DFT results

Compound & Space group & Case & Functional & Remark & Result \\
\hline
Li₃TiN₂ & Ia3̄, no. 206 & (111) surface plane & r2SCAN & - & E_surf 0.52 J m⁻² \\
double perovskite Sr₂NiIrO₆ & P2₁/c, no. 14 & - & r2SCAN+U & - & bulk modulus B 151 GPa \\
HfMnGe & Pnma & - & r2SCAN & - & formation energy per atom -0.62 eV/atom \\
Zr₂AlSb₂ & Cmce, no. 64 & - & r2SCAN+rVV10 & - & cell volume per atom 22.5 Å³/atom \\
Sc₂Ta₂N & R3̄m, no. 166 & - & r2SCAN & - & magnetization M 0.00 Bohr magnetons per atom \\
Co₅Al₂Te₃ & P3̄m1, no. 164 & - & r2SCAN+rVV10 & - & formation energy per atom -0.25 eV/atom \\
WRu & Pmma & - & r2SCAN & - & magnetization M 0.00 Bohr magnetons per atom \\
Sr2Hf3S8 & C2/m & - & r2SCAN+rVV10 & - & formation energy per atom -2.02 eV/atom \\
Pb₃Os₂O₈ & P2, no. 3 & - & HSE06 & - & calculated band gap Eg 0.76 eV \\
TiAlB4 & Immm & - & r2SCAN & - & calculated density 3.85 g cm⁻³; cohesive energy 6.04 eV/atom; D(EF) 0.20 per eV per atom \\
MoSi & P2₁3, no. 198 & (210) surface plane & r2SCAN & - & work function 4.50 eV \\
AuInHfF₆ & P1̄, no. 2 & - & r2SCAN & - & calculated density 7.87 g cm⁻³; energy above the convex hull of competing phases 50 meV/atom; cohesive energy 5.01 eV/atom; D(EF) 0.04 per eV per atom \\
Ba₃Ni₃As₄ & C2/m, no. 12 & spin-restricted & r2SCAN & - & cell volume per atom 24.6 Å³/atom \\
Sn₃Sb₂Se₃ & Pm3̄m, no. 221 & - & r2SCAN+rVV10 & - & cell volume per atom 27.0 Å³/atom \\
SrMo₆Se₅S & Pm, no. 6 & start: HSE06 & GW (G₀W₀@HSE06) & - & calculated band gap Eg 0.00 eV \\
Ba₃SrO₃ & Pm3̄m, no. 221 & - & r2SCAN & - & formation energy per atom -2.30 eV/atom \\
SrGdMnRhO₆ & Pc, no. 7 & - & r2SCAN+U & - & cell volume per atom 11.5 Å³/atom \\
BeGeO₃ & Cmcm, no. 63 & - & r2SCAN & - & shear elastic modulus 97 GPa; Young's modulus (Y) 252 GPa \\
Li₂CuNbS₄ & I4̄, no. 82 & - & r2SCAN & - & calculated density 3.01 g cm⁻³; cohesive energy 4.27 eV/atom \\
AlPO₄ & I4̄2m, no. 121 & - & DD-RSH-CAM & - & calculated DD-RSH-CAM direct–fundamental gap difference Eg,dir − Eg 0.89 eV \\
LuScO3 & P63cm & - & HSE06 & - & calculated minimum direct band gap 4.71 eV \\
In2C & P-3 & - & r2SCAN & - & calculated band gap Eg 0.00 eV \\
SmCuZnAs2 & P3m1 & - & r2SCAN+U & 4f moments left out & magnetization M 0.00 Bohr magnetons per atom \\
Fe₂VS₄ & C2, no. 5 & - & r2SCAN+rVV10 & - & magnetization M 0.00 Bohr magnetons per atom \\
Sc₂ZrTaN₅ & C2/m, no. 12 & spin-restricted & r2SCAN & - & formation energy per atom -1.76 eV/atom \\
SrMo₂O₇ & P2₁/c, no. 14 & - & r2SCAN & - & formation energy per atom -2.46 eV/atom \\
CuNiPd₃Se₄ & P2₁, no. 4 & - & r2SCAN & - & shear elastic modulus 23 GPa; Young's modulus (Y) 62 GPa \\
Al₂TeS₄ & C2/m, no. 12 & - & the learned potential PET-MAD, at its own relaxed structure and not DFT's & - & MLIP-relaxed volume 26.87 Å³/atom; MLIP formation energy (MLIP-relaxed structures) -0.801 eV/atom; ΔE_MLIP vs. competing phases (all phases MLIP-relaxed) 88 meV/atom \\
Sc₅Nb₃Fe₆Be₉Al & R3m, no. 160 & - & PBEsol & - & calculated band gap Eg 0.00 eV \\
InTi2RuO5 & P-1 & - & r2SCAN+U & - & calculated density 5.98 g cm⁻³; energy above the convex hull of competing phases 115 meV/atom; D(EF) 0.16 per eV per atom \\
CuFe₅O₈ & P2/c, no. 13 & - & HSE06 & - & calculated band gap Eg 1.49 eV \\
ZnCo3Fe8O16 & R3m & - & r2SCAN+U & - & calculated density 5.20 g cm⁻³ \\